DFT results

At the optB88-vdW//rev-vdW-DF2 level, the reaction Ru(C6H6)(chd)* → Ru(cyclo[CCHCHCHCHCH])(chd)* + H* on Ru(10-15) precovered with 11.8 H per nm² (1.69 nm² cell, chd: 1,3-cyclohexadiene) (remark: the same calculation in rev-vdW-DF2 missed its lab check on clean surfaces' barriers) shows a transition-state level on the energy profile, with the gas-phase reactant as zero of -1.50 eV and a change in transition-state energy from the clean surface, with both energies relative to the gas of 2.01 eV.

According to optB88-vdW//rev-vdW-DF2, the formation of CH3* and OH* from CH3OH* on molybdenum (110) precovered with CH2CHCHCH2 at an areal density of 1.8 × 10¹⁴ cm⁻² (1.12 nm² cell) (remark: the same calculation in rev-vdW-DF2 missed its lab check on clean surfaces' barriers; the layer has a lower arrangement that the search missed; any barrier to entering the layer is left out) has a transition-state level on the energy profile, with the gas-phase reactant as zero of 0.18 eV.